Simulation summary

[r²SCAN with HSE06 band edges] Dy2O3 (space group Ia-3), Rh on Dy's site, on the 8a site with 6 O neighbours at a mean 2.28 Å (remark: less sure for a partly filled d or f shell; a charge may not be stable; the host's gap may be too narrow): trap level E_t − E_v (2−/3−) = 5.04 eV, trap depth E_c − E_t (2−/3−) = 0.42 eV
[DFT-r2SCAN] single indium vacancy near the interface of fully strained In0.5Ga0.5As on (001)-oriented InP, 3.7 Å into the InP from interface 1, at a site bonded to 4 P, Fermi level at the VBM of In0.5Ga0.5As, against tetragonal In (remark: one site in one model; not checked against measurements): E^f (q = -2) = 4.40 eV, E^f (q = -3) = 4.70 eV
[r²SCAN on HSE06 geometries] m-zirconia, Al-vacancy pair (Al_{Zr}–Va_{O}), charge +2, spin 1/2, on the O site with 3 Zr at a mean 2.09 Å, about C1 symmetry, nucleus: Zr with 6 O at 2.02 to 2.22 Å, 2.15 Å from the atom with the most spin: ⁹¹Zr nuclear quadrupole coupling constant (NQCC) = -67.8 MHz, Voronoi atomic spin population ρ = -0.016 electrons
[HISS] tetragonal rutile tin dioxide, Cr atom occupying a Sn lattice site (Cr_{Sn}), μ_tot(q = +2) = 2 μB, μ_tot(q = +1) = 1 μB (remark: the spin is unsure; this method missed its lab check): trap level E_t − E_v (2+/+) = 1.01 eV, trap depth E_c − E_t (2+/+) = 3.04 eV
[ωB97M-V/SMD//B3LYP-D4] OH⁻-induced splitting of Si(OSiH3)F2-OSiH3 (SiO2 model cluster) at its Si–O bond under aqueous conditions, 6 extra explicit H2O, [etchant] = 1 M, associative pathway (remark: this method missed its lab check): contribution of the gas-phase electronic energy to Δ‡G at T = 25 °C = 74.4 kJ/mol, implicit-solvent correction to the activation free energy at 25 °C = -7.7 kJ/mol, zero-point energy contribution to the Gibbs free energy of activation at 25 °C = -8.0 kJ/mol, ΔH‡_thermal (25 °C, excl. ZPE) = -7.7 kJ/mol, contribution of the entropy of activation to ΔG‡ at 25 °C (−TΔS‡) = 17.3 kJ/mol
[DFT-HSE06] HZO (space group #7), Rh atom occupying a Hf lattice site (Rh_{Hf}), μ_tot(q = 0) = 1 μB, μ_tot(q = -1) = 0 μB (remark: such values missed their lab check): relaxation energy in charge state 0, from the equilibrium geometry of charge state -1 = 0.89 eV, Huang–Rhys factor S for relaxation in charge state 0 from the geometry of charge state -1 = 18, effective mode energy in charge state 0, one-dimensional 0/-1 configuration coordinate = 42 meV, relaxation energy in charge state -1, from the equilibrium geometry of charge state 0 = 0.92 eV, Huang–Rhys factor S for relaxation in charge state -1 from the geometry of charge state 0 = 19, effective mode energy in charge state -1, one-dimensional 0/-1 configuration coordinate = 40 meV
[DFT-r2SCAN] Si (space group Fd-3m), interstitial Na at the 90° Shockley partial, Burgers vector 1/6⟨112⟩, line along ⟨110⟩, glide plane (111), core structure: glide set, with the single-period reconstruction, one defect per 15.4 Å of line: distance between Na and its closest neighboring atom at the core, charge +1 = 2.69 Å, Loewdin partial charge of the sodium atom at the dislocation core, for overall defect charge +1 = 0.76 e, distance of the lowest-energy site from the dislocation core centre, charge state +1 = 3.3 Å, percentage excess in Voronoi volume, in the pristine core, at its preferred site in charge state +1 = 1.2 %
[r²SCAN+rVV10//rev-vdW-DF2] reaction Al(N(CH3)2)3* → Al(N(CH3)2)2* + N(CH3)2* on Al/Sc-terminated Al3Sc(111) precovered with 2.0 acac per nm², 2.03 nm² cell, acac: acetylacetonate (remark: the same calculation in rev-vdW-DF2 missed its lab check on clean surfaces' barriers): apparent activation energy relative to the gas-phase reactant = -0.82 eV, E_TS(covered) − E_TS(clean), both relative to the gas phase = 0.80 eV
[harmonic transition-state theory on r²SCAN+rVV10//rev-vdW-DF2] reaction Ru(dmbd)(CO)3* → Ru(dmbd)(CO)2* + CO* on Al-terminated RuAl(100) precovered with 1.2 dmbd per nm², 1.61 nm² cell, dmbd: 2,3-dimethylbutadiene (remark: the same calculation in rev-vdW-DF2 missed its lab check on clean surfaces' barriers; the barrier may be far too high, as the path may not begin at the reactant's lowest pose; the saddle has no imaginary mode on a rigid slab; may be too fast, as any rise to the separated fragments isn't counted): log₁₀ of the forward rate constant k_f (s⁻¹) at 200 °C = 1.2, log₁₀ of the forward rate constant k_f (s⁻¹) at 300 °C = 2.9, log₁₀ of the forward rate constant k_f (s⁻¹) at 400 °C = 4.1
[HSE06 (partly with r²SCAN force constants) + T-matrix] monoclinic hafnium oxide (space group #14), Au atom occupying a Hf lattice site (Au_{Hf}), q = -3, Au displaced from the lattice site on relaxation, similar to a vacancy–interstitial complex (remark: not checked against measurements; the defect's scattering is probably a little low; a charged defect's resonance can depend on the cell's size; the host's anharmonic force constants fit less well than usual): frequency of the lowest phonon-scattering resonance, sharp or broad, determined from scattering phase shifts = 1.7 THz
[DFT-r2SCAN] Nb (space group Im-3m), in tension along [111], other stresses relaxed: separation of the neighboring niobium atoms pulled apart most under tensile loading to 7.5% strain = 3.075 Å, separation of the neighboring niobium atoms pulled apart most under tensile loading to 10% strain = 3.147 Å, separation of the neighboring niobium atoms pulled apart most under tensile loading to 12.5% strain = 3.218 Å, separation of the neighboring niobium atoms pulled apart most under tensile loading to 15% strain = 3.290 Å, separation of the neighboring niobium atoms pulled apart most under tensile loading to 17.5% strain = 3.361 Å, separation of the neighboring niobium atoms pulled apart most under tensile loading to 20% strain = 3.433 Å
[TASK] O interstitial near the interface of SiO2 and Si0.75Ge0.25(110) strained to Si, depth 1.8 Å in Si0.75Ge0.25 (interface 1), 2-fold Si coordination for q = 0, 2-fold for q = -2 (remark: one site in one model; shallow levels aren't counted): q (E_VBM ≤ E_F ≤ E_CBM, Si0.75Ge0.25) = 0.00 e
[binary-encounter-Bethe (BEB) theory on G0W0 levels//ωB97X-D3(BJ)] gaseous ZrHF, name: fluorohydridozirconium (remark: not checked against measurements): ionization rate constant K_iz for Maxwellian electrons at T_e = 2 eV = 9.6e-16 m³/s, ionization rate constant K_iz for Maxwellian electrons at T_e = 3 eV = 4.7e-15 m³/s, ionization rate constant K_iz for Maxwellian electrons at T_e = 5 eV = 2e-14 m³/s, ionization rate constant K_iz for Maxwellian electrons at T_e = 10 eV = 7.1e-14 m³/s
[rev-vdW-DF2//r²SCAN+rVV10] F-substituted anatase TiO2(001), with 10.9 O/nm² of the initially bare surface replaced by 2 F per O, reaction O(surface) + 2 HF(g) → 2 F(surface) + H2O(g), 1.28 nm² surface cell (remark: not checked against measurements; a rebuilt layer, which a real surface needn't reach; the starting surface has a lower form): mean ΔE_rxn from zero up to this coverage = -1.32 eV, coverage-averaged reaction energy, 7.0 nm⁻² → this coverage = -0.67 eV
[DFT-r2SCAN] CoAl (space group Pm-3m), in shear on (110) along [001], other stresses relaxed (remark: not checked against measurements; run without spin, though a magnetic state lies lower at the highest stress): shear strain (engineering) at peak stress = 28 %
[HSE06-D3(BJ)//r²SCAN+rVV10] GaF3(01-12) with one added GaF3 unit, reaction Ga(NMe2)2* + F* + HNMe2(g) → Ga(NMe2)3* + HF(g) at the added Ga atom (originally bonded to 6 F), 2.01 nm² surface cell (remark: not checked against measurements; a state may be metastable): reaction energy of the ligand's uptake = 0.84 eV
[PBEsol on HSE06 geometries] β-gallium oxide, Fe-Ge pair (Fe_{Ga}–Ge_{Ga}), charge +1, spin 5/2, on the Ga site with 4 O at a mean 1.84 Å and the Ga site with 6 O at a mean 2.00 Å, about C1 symmetry, nucleus: Ge with 4 O at 1.75 to 1.77 Å, part of the defect, 3.51 Å from the atom with the most spin (remark: the isotropic part lacks core polarization): isotropic hyperfine coupling A_iso of the ⁷³Ge nucleus = -0.85 MHz, ⁷³Ge axial hyperfine parameter b (defined by A∥ = a + 2b) = -0.06 MHz
[DFT-r2SCAN] tantalum carbide (space group #225), Bi atom occupying a Ta lattice site (Bi_{Ta}): Bi Bader charge = 1.49 e, Bi magnetic moment = 0 μ_B, relaxation volume = 10.2 Å3, shortest Bi-C interatomic distance = 2.33 Å
[HSE06 on r²SCAN geometries] silicon carbide (space group #216), arsenic on the silicon sublattice at the C-core 90° Shockley partial dislocation, Burgers vector 1/6⟨112⟩, line along ⟨110⟩, glide plane (111), core structure: glide set, with the double-period reconstruction, one defect per 12.3 Å of line (remark: not checked against measurements): thermodynamically stable defect charge state at the core, midgap Fermi level = 1 e, lowest-formation-energy charge state in the bulk crystal, E_F at midgap = 1 e
[r²SCAN+rVV10] Si0.5Ge0.5(100) p(2×2) buckled-dimer surface with 8.2 Cl atoms nm⁻² adsorbed on the initially clean surface, 1.23 nm² surface cell (remark: a rebuilt layer, which a real surface needn't reach; one random arrangement of the alloy; this method missed its lab check on level shifts): energy of the highest occupied electronic state in the slab's upper half, with the vacuum level at zero = -5.71 eV, LUMO level of the upper half of the slab relative to vacuum = -4.69 eV
[ωB97X-D3(BJ)] the reactant complex of the gas-phase protolysis YCl3 + HCOOH → Y(HCOO)Cl2 + HCl, singlet: Y–Cl distance (bond broken in the reaction) = 2.52 Å, Mayer bond order of the reaction's scissile Y–Cl bond = 0.77, H–O distance (bond broken in the reaction) = 1.01 Å, Mayer bond order of the reaction's scissile H–O bond = 0.84, Y-O bond distance (bond that forms during the reaction) = 2.27 Å, MBO of the Y–O bond that forms in the reaction = 0.35
[LC-ωPBE-D3(BJ)/SMD//B3LYP-D4 with no outer waters] aqueous conversion of [ReO3(C6H5O2)(H2O)] (distorted octahedral, singlet, ligand bound by 1 phenolic O and 1 phenolic OH, protonated at coordinated phenolic O) to [ReO2(C6H4O2)(OH)(H2O)] (octahedral, singlet, ligand bound by 2 phenolic O), balanced by liquid water; ligand, in any protonation state: catecholate (remark: not checked against measurements): standard Gibbs free energy change at 25 °C = 8.5 kJ/mol
[DFT-r2SCAN] RuTi (space group #221), vacancy-mediated migration of Na, on the Ru sublattice, in a pair with one Ru vacancy: Q_Bader(Na), lowest-energy state = 0.68 e, magnetic moment of the sodium atom in the minimum-energy configuration = 0 μ_B, relaxation volume in the lowest-energy state = 1.4 Å3, closest Na-Ti contact in the lowest-energy structure = 2.68 Å, closest Na-Ru contact in the lowest-energy structure = 3.06 Å
[B3LYP-D4/C-PCM] fourth transition state in the aqueous cleavage of the B-N bond of B(NH2)2-NHB(NH2)2 (a cluster model of boron nitride) by H3PO4, 3 further explicit waters, etchant at 1 mol/L, associative path; at this point: B-N breaks: d(B–N) for the bond to the leaving group = 2.269 Å, magnitude of the unstable-mode frequency = 219 cm-1